Computed values

We ran r²SCAN+rVV10 on a freestanding Hf0.5Zr0.5O2 membrane with (011) faces and 8 cation layers, derived from the polar oIII polymorph (Pca2_1) (polar axis c, Hf and Zr in alternate planes, with 1 H2O taken up on each face and 1 × (H⁺ taken off on the positive face and H⁺ added on the negative face) per 37 Å² cell) (remark: not checked against measurements; sensitive to the arrangement of H; the k-mesh can miss a band edge) and found that its ionization energy (IE) of the surface toward which the polarization points is 7.03 eV, its E_vac − E_VBM at the negative polar surface is 6.77 eV, its P+ surface electron affinity is 2.82 eV, its electron affinity (negative polarization face) is 2.56 eV and its calculated band-gap energy (counting any surface states) is 4.2 eV.
When a substrate-free HfO2 film 8 cation layers thick, cut parallel to the (110) plane of the monoclinic P21/c crystal (at -3% biaxial strain, bare) is calculated with HSE06 on r²SCAN+rVV10 geometries (remark: not checked against measurements; the k-mesh can miss a band edge), the energy from the valence band maximum to the vacuum level (average of both surfaces) is 6.61 eV, the average electron affinity (EA) of the top and bottom surfaces is 1.50 eV and the calculated band-gap energy (counting any surface states) is 5.1 eV.